- phosphosilicate glass (PSG) with P:Si = 1:8 (Si32P4O74 model), reaction P-O + H2 → P-H + H-O of one molecule with one P-O bond, one typical scissile bond of 1.57 Å, first coordination shell of the attacked P: 4 O, of the leaving O: 1 P and 1 Si subtending 153°: transition-state theory on r2SCAN+rVV10 (remark: not checked against measurements; the glass is a bond-switching model; the highest of 2 saddles; the H passes by way of another atom; a higher saddle may lie on the way; no tunnelling or back reaction) log10 of the prefactor in s⁻¹ (including the zero-point term, 25 °C) 10.4, log10 of the rate constant in s⁻¹ (once the molecule is beside the bond, 400 °C) -8.1, log10 of the rate per bond in s⁻¹ (in equilibrium with the gas at 1 bar, 400 °C) -11.6, log10 of the prefactor in s⁻¹ (including the zero-point term, 400 °C) 10.4, log10 of the rate constant in s⁻¹ (once the molecule is beside the bond, 900 °C) -0.3, log10 of the rate per bond in s⁻¹ (in equilibrium with the gas at 1 bar, 900 °C) -3.9
- PF3 adlayer on the Si-terminated Mo5Si3(110) surface, lateral cell area: 1.01 nm²: rev-vdW-DF2 (remark: at best metastable in rev-vdW-DF2; a forced packing, past saturation) work function (6.0 per nm²) 5.45 eV, mean Bader charge per adsorbate (6.0 per nm²) -0.20 e
- a-Si3N4 with F and NH after structural rearrangement, recoil ejection of NH from the surface, whole NH group kicked along the outward surface normal, 2 N–Si bonds to the surface, group's N atom 0.68 Å below the topmost atom, 1.16 nm² cell, 0 K: HSE06 on r2SCAN geometries (remark: not checked against measurements; a learned potential made the glass) frozen-atom removal energy (to take neutral NH far away with every atom frozen) 6.89 eV
- organosilicate glass (SiCOH) with CH3/Si = 1/3 (Si30C10O55H30 model), reaction Si-CH3 + HCl → Si-Cl + CH4 of one molecule with one Si-CH3 bond, at a typical Si–C linkage of 1.84 Å, target Si bonded to 3 O and 1 C, leaving C to 3 H and 1 Si, with Si–C–X angles of 107°, 113° and 114°: r2SCAN on r2SCAN+rVV10 geometries (remark: the same calculation in r2SCAN+rVV10 missed its lab check on reaction energies; the glass is a bond-switching model) reaction energy (from the free gas and the empty glass, with the by-product removed to the gas, negative if favourable) -1.02 eV